YZnGa2Al4 (space group P4/mmm) was studied in DFT (r2SCAN), where its formation enthalpy equals -0.2 eV atom⁻¹. Within hybrid DFT (HSE06), KLaGe₂O₆ (space group Imm2, #44) is found to have a cell volume per atom of 11 Å^3/atom.